Simulation summary

| compound | system | theory | remark | E$_{sol}$ relative to monoclinic TaON (taken up) and monoclinic ZrO$_2$ (given off) [eV per Ta] | ΔE$_{vac}$(doped) − ΔE$_{vac}$(undoped) with ΔE$_{vac}$ taken as dopant-side face minus far face [eV] |
|---|---|---|---|---|---|
| a free-standing (100) film of 6 cation layers cut from polar orthorhombic (Pca21) ZrO2 | polar axis c, 1×2 cell, bare, doped with 1 Ta for Zr and 1 N for O per 51 Å² cell, dopants in the outermost cation layer | r2SCAN+rVV10 | not checked against measurements | -0.026 | -0.28 |